According to PBEsol+DMFT, V substituting for Cd in wurtzite CdSe (space group P63mc) (1 in 18) has a long-time d-shell moment in the paramagnet (maximum over sites) of 2.897 Bohr magnetons and an instantaneous d-shell moment (maximum over sites) of 3.014 Bohr magnetons.